First-principles data

We ran LDA on the (110) face of CrS₂ (I4̄2d) (5.4 Å thin film) and found that its magnetic moment per atom is 0.7 μB/atom.
We ran LDA on a sheet of CrAsSe4 (P2/m) (2 layers) and found that its magnetic moment per atom is 0.3 μB/atom.
When the (100) surface of CoPd (Pmmn) (6.6 Å film) is calculated with LDA, the magnetic moment per atom is 1.1 μB/atom.
We ran PBE on rock-salt MnO (remark: not the ground state) and found that its magnetic moment per atom is 2.4 μB/atom.
When L11 CuNi is calculated with PBEsol, the magnetic moment per atom is 0.0 μB/atom.
When Fe3Au5 (P2/m) is calculated with LDA, the magnetic moment per atom is 1.0 μB/atom.
When the (111) face of Co (Fm3̄m) (4.0 Å thin film) is calculated with PBEsol, the magnetic moment per atom is 1.7 μB/atom.
When the (110) face of LiMgPdSn-type CoFeRuSi (8.0 Å thin film) is calculated with LDA, the magnetic moment per atom is 1.0 μB/atom.